Computed values

1. amorphous Si2N2O with 1.7 NH2, 3.4 OH and 3.4 NH per nm², reaction NH2* + aniline → NHPh* + NH3 (surface group's replacement), 1.18 nm² cell: rev-vdW-DF2//r²SCAN+rVV10 (remark: not checked against measurements; its edge-sharing tetrahedra may be unusually reactive; one patch of a glass that a learned potential made) energy of the separated products relative to the separated reactants -0.20 eV, reaction energy ΔEr before product desorption, referenced to the separated reactants -0.59 eV, volatile by-product desorption energy 0.39 eV
2. Mo(110) with 8.0 F per nm² on its terrace, etch step *MoF4 + *F → MoF5(g) (the Mo is an adatom, and takes F from the terrace), 1.12 nm² cell: r²SCAN+rVV10 (remark: not checked against measurements; the product is barely a minimum) ΔE to the adsorbed final state, prior to desorption 0.65 eV
3. the reaction (CH3)2NNH2* + O* → CH3N(CH2)NH2* + OH* on Ru(0001): rev-vdW-DF2 (remark: not checked against measurements) reaction energy with each species adsorbed separately 0.23 eV
4. a-SiO₂ slab with 4.1 surface OH per nm², reaction O-[C5H13O2Si]* + Ru(EtCp)(dmpd) → O-Ru(EtCp)* + [C5H13O2Si]dmpd (Ru(EtCp)(dmpd) = (2,4-dimethylpentadienyl)(ethylcyclopentadienyl)ruthenium) at a full inhibitor layer of trimethoxy(propyl)silane (bound by Si(nPr)(OMe)3 + H* → SiC5H13O2* + CH4O; 2.8 per nm²), less one molecule per cell,, 1.45 nm² cell: rev-vdW-DF2//r²SCAN+rVV10 (remark: not checked against measurements; one patch of a glass that a learned potential made; the separated products may be too high; the slab has a lower form) energy of the separated products relative to the separated reactants 2.72 eV